At the r2SCAN+rVV10 level, hexagonal Be2Ni3Y (No. 191) shows a calculated density of 6.40 g/cc, an energy above the convex hull of competing phases of 129 meV/atom, an E_coh of 4.79 eV/atom and a density of states at the Fermi energy of 0.54 per eV per atom.
According to r2SCAN+rVV10, monoclinic BiCaClS2 (No. 12) has a net magnetic moment μ of 0.00 μ_B/atom.
At the optB86b-vdW level, Tl3In2Cl7 (P1) shows a formation enthalpy of -1.15 eV/atom.
At the r2SCAN+rVV10 level, Cs2TeI6 (Fm-3m) shows an atomic volume of 44.3 A^3/atom.
According to r2SCAN+rVV10, Li2SiS3 (Cmc21) has a lowest optical phonon frequency at Γ of 92 cm^-1, a frequency of the highest optical mode at the Γ point (LO–TO splitting included) of 640 cm^-1 and an average frequency ω_avg of the polar lattice vibrations of 326 cm^-1.
According to DFT (r2SCAN), hexagonal CaSnZn (No. 186) has a calculated density of 5.26 g/cc, an energy above the convex hull of competing phases of -55 meV/atom, an E_coh of 2.86 eV/atom and a density of states at the Fermi energy of 0.09 per eV per atom.
At the GW (G0W0 from r2SCAN) level, tetragonal In2MgTe4 (No. 82) (start: r²SCAN) shows a calculated bandgap of 2.37 eV.
At the DFT (r2SCAN) level, Sr2GeO4 (P21/c) shows a calculated smallest direct gap of 4.50 eV.
According to DFT (r2SCAN), NbIrB3 (Cmcm) has a solar absorptance of a flat surface of 42 %, a plasmonic figure of merit −ε′/ε″ at 450 nm of 0.04, a reflectance at 450 nm of 56 % and a reflectance contrast between polarisations at 450 nm of 5 points.
According to Boltzmann equation in PET-MAD, on a structure that the potential relaxed and DFT didn't, hexagonal AgLa3SiTe7 (No. 173) (temperature: 300) has an average phonon thermal conductivity at 300 K from Boltzmann transport with an ML potential of 1.01 W/(m·K), a largest principal value of the lattice thermal conductivity tensor at 300 K (machine learning interatomic potential, phonon BTE) of 1.18 W/(m·K), a lowest directional lattice thermal conductivity at 300 K from the Boltzmann transport equation with a machine-learning interatomic potential of 0.93 W/(m·K), a max/min LTC anisotropy at 300 K (MLIP-BTE) of 1.26, an average isotopically pure lattice thermal conductivity at 300 K (BTE, machine-learning potential) of 1.03 W/(m·K) and a mean relative phonon linewidth at 300 K (BTE, machine-learning potential) of 1.8 %.
According to a calculation of effective masses (r2SCAN on HSE06's structure, without spin-orbit coupling), Sr2ZnTeO6 (C2/m) has a hole effective mass in the lightest direction of 1.26 m₀, a maximum eigenvalue of the hole effective-mass tensor of 3.29 m₀, a splitting between the top two valence bands at the VBM of 0.33 eV, a minimum interband spacing to the next-higher band over near-edge electron states of 3.88 eV and a minimum splitting between the top two valence bands near the VBM of 0.03 eV.
According to r2SCAN+rVV10, for the best-conducting or the mean polarisation, NaCl-type SbSn has an interband onset energy (interband ε₂ = 1, best-conducting or average polarisation) of 0.61 eV and a lowest plasmon energy (best-conducting or mean polarization) of 4.96 eV.
At the DFT (r2SCAN) level, Ba2Si3O8 (P21/c) shows a net magnetic moment μ of 0.00 μ_B/atom.
According to hybrid DFT (HSE06), Bi2Se3 (Immm) has a calculated bandgap of 0.75 eV. In the lab, Bi2Se3 (R-3m) shows a band gap of 0.3 eV (298 K).
At the HSE06 with spin-orbit coupling where it matters level, hexagonal HScSe (No. 187) shows a me* of 0.89 m₀.
At the DFT (r2SCAN) level, orthorhombic CoH5LiTa (No. 44) shows a formation enthalpy of -0.07 eV/atom.
According to hybrid DFT (HSE06), orthorhombic CuNaS (No. 62) has a calculated smallest direct gap of 1.74 eV.
According to DFT (PBEsol), tetragonal Mg4PdPt3 (No. 123) has a smallest principal value of the phonon-limited resistivity tensor at 300 K of 2.51 μΩ·cm, a resistivity anisotropy ρ_max/ρ_min of 1.54 and a 300 K nanowire resistivity for a square cross section 8 nm on a side of 10.6 μΩ·cm.
According to r2SCAN+rVV10, orthorhombic Cs2Cu2Te4Ti (No. 21) has a calculated bandgap of 1.11 eV.
At the DFT (r2SCAN) level, rhombohedral Ba4O12Ta2W (No. 166) shows a net magnetic moment μ of 0.00 μ_B/atom.
According to DFT (r2SCAN), CuAlSi2P4 (I-4) has a calculated bandgap of 1.22 eV.
According to an independent-particle absorption spectrum (r2SCAN, shifted to HSE06's gap), monoclinic B4C4Lu6O22 (No. 14) (gap: HSE06, wavelength: 420, thickness: 500) has a calculated absorption onset offset E_onset − Eg of 0.00 eV, a n at 420 nm of 1.74 and a Δn(420 nm) of 0.037.
At the r2SCAN+rVV10 level, orthorhombic PS6SbSn2 (No. 36) shows a net magnetic moment μ of 0.00 μ_B/atom.
At the DFT (r2SCAN) level, LiPbSb (P42/mmc) shows a net magnetic moment μ of 0.00 μ_B/atom.